Calculated properties

- ditellurium pentoxide (P2$_1$, #4): r2SCAN+rVV10 depth of the self-trapped hole's level 1.67 eV, hole self-trapping energy 0.411 eV
- NdNaO$_2$ (I4$_1$/amd, #141): r2SCAN depth of the self-trapped hole's level 1.03 eV, hole self-trapping energy 0.346 eV
- tetraphosphorus hexasulfide (P2$_1$/m, #11): r2SCAN+rVV10 depth of the self-trapped hole's level 0.60 eV, hole self-trapping energy 0.063 eV
- Al$_2$Zn$_5$S$_8$ (I-4m2, #119): r2SCAN depth of the self-trapped hole's level 0.57 eV, hole self-trapping energy 0.15 eV
- scheelite-type yttrium orthovanadate: r2SCAN depth of the self-trapped hole's level 1.10 eV, hole self-trapping energy 0.305 eV
- RbScO2 (P63/mmc): r2SCAN depth of the self-trapped hole's level 1.51 eV, hole self-trapping energy 0.49 eV, depth of the level of a hole self-trapped on O 1.51 eV
- monoclinic dysprosia (C2/m, #12): r2SCAN depth of the self-trapped hole's level 1.83 eV, hole self-trapping energy 0.50 eV
- SOF2 (P21/c): r2SCAN+rVV10 depth of the self-trapped hole's level 1.99 eV, hole self-trapping energy 0.77 eV, hole hopping barrier 0.284 eV